Computed values

1. clean (101̄0) surface of wurtzite ZnO, S atom (bonded to H and C, and to Zn of the surface) of intact adsorbed EtSH, coverage 0.75 per nm²: r2SCAN ΔSCF on r2SCAN+rVV10 geometries (remark: not checked against measurements; at best metastable, as a reacted form is lower) core-level S 2p3/2 binding-energy shift (relative to S bonded to H and C in gaseous EtSH) 0.39 eV, initial-state part of the S 2p3/2 shift (relative to S bonded to H and C in gaseous EtSH) 1.97 eV, final-state (screening) part of the S 2p3/2 shift (relative to S bonded to H and C in gaseous EtSH) -1.58 eV
2. OH-terminated amorphous HfO₂ (6.7 OH nm⁻²), S atom (bonded to 2 O, and to O of the surface) of intact adsorbed SO2, coverage 0.84 per nm²: r2SCAN ΔSCF on r2SCAN+rVV10 geometries (remark: not checked against measurements; one small patch, and a learned potential made the glass) core-level S 2p3/2 binding-energy shift (relative to S bonded to 2 O in gaseous SO2) -3.54 eV, initial-state part of the S 2p3/2 shift (relative to S bonded to 2 O in gaseous SO2) -1.33 eV, final-state (screening) part of the S 2p3/2 shift (relative to S bonded to 2 O in gaseous SO2) -2.21 eV
3. clean (110) surface of GaAs, S atom (bonded to 2 H, and to Ga of the surface) of intact adsorbed H2S, coverage 0.74 per nm²: PBEsol ΔSCF on r2SCAN+rVV10 geometries (remark: not checked against measurements) core-level S 2p3/2 binding-energy shift (relative to S bonded to 2 H in gaseous H2S) -1.79 eV
4. clean W(110) surface, S atom (bonded to 3 O and C) of intact adsorbed MeSO3H, coverage 0.88 per nm²: PBEsol ΔSCF on r2SCAN+rVV10 geometries (remark: not checked against measurements; at best metastable, as a reacted form is lower) core-level S 2p3/2 binding-energy shift (relative to S bonded to 3 O and C in gaseous MeSO3H, after adding the adsorbate-free surface's work function) -1.19 eV